Simulation summary

r²SCAN+SOC predicts that Pd3In (311) [Pm-3m, No. 221] (6.0 Å film) (remark: doubtful: it includes the strain energy of another functional's geometry) has a surface energy of 1.5 J/m².

HSE06 gives PbSnSTe (010) [Cm, No. 8] (4.3 Å film) a surface energy of 0.1 J/m².

PET-OMAD-S (machine-learned potential) predicts that the (11-20) surface of Sc4Ru2PdGa [R-3m] (9.1 Å film) has a surface energy of 1.5 J/m².

HSEsol gives AuAgSb (110) [F-43m, No. 216] (9.1 Å film) (remark: doubtful: it includes the strain energy of another functional's geometry) a surface energy of 0.6 J/m².